crystal & space group & case & functional & remark & result \\
\hline
tetragonal LiRbCl2 & P41212, no. 92 & - & PBE0 & the crystal is unstable & width of the voltage window against Li 3.78 V \\
monoclinic GaLiI4 & P21/c, no. 14 & - & DD-r²SCANH with spin-orbit coupling & - & calculated band gap 3.99 eV \\
monoclinic IrBiYSe5 & P21/m, no. 11 & - & r²SCAN+rVV10 & - & energy of formation -0.92 eV per atom \\
orthorhombic NbTiMg2O5N & Pbca, no. 61 & - & DFT-HSE06 & - & calculated least direct gap 3.62 eV; calculated band gap with spin-orbit coupling 3.62 eV \\
monoclinic Sc2FeCuO6 & C2/m, no. 12 & - & r²SCAN+U & - & largest atomic moment 3.86 μB; magnetisation 0.00 T; lead of parallel spins over the best other order -82 meV per magnetic atom \\
hexagonal Nb3ScB8 & P6/mmm, no. 191 & (20-21) surface plane & DFT-r2SCAN & - & surface energy 2.32 J/m² \\
trigonal RuCa2SrH8 & P-3m1, no. 164 & - & DFT-r2SCAN & - & energy of formation -0.63 eV per atom \\
orthorhombic CrSi2O2N3 & Imm2, no. 44 & - & r²SCAN+rVV10 & - & calculated least direct gap 3.18 eV \\